Simulation summary

Task: estimate the r²SCAN+rVV10 result for a short-circuited Mo(110)/wurtzite Al0.67Sc0.33N(0001)/Mo(110) capacitor (8 cation planes thick, ordered alloy with zigzag chains of the rarer cation, bcc Mo strained to fit the film, abrupt single-domain model, with Nb in place of the metal of the electrode's first plane at its top interface, at the top electrode) (remark: this method missed its lab check; includes any change in the interface's bonding).
Answer: switching-induced shift of the electron injection barrier (P away from minus toward the electrode) -0.69 eV and effective interfacial screening length -0.027 Å